Simulation summary

ZB GaAs, Pt-on-Ga substitution, total magnetic moment 0 μB for q = -1 and 1 μB for q = -2 by r²SCAN (remark: the spin is unsure; a lower electronic state was found; such barriers missed their lab check, and real ones can be far lower) → height of the crossing point above the initial-state minimum in the configuration coordinate diagram, electron capture at q = -1 0.04 eV, Marcus activation energy for electron capture by the defect in charge state -1 0.04 eV
4H-SiC (space group #186), O-on-C substitution, k-type C site, M = 1 μB (q = +1), M = 0 μB (q = 0), metastable structure at q = +1 by HSE (remark: such barriers missed their lab check, and real ones can be far lower) → classical barrier for hole capture at charge state 0 (configuration-coordinate diagram) 0.18 eV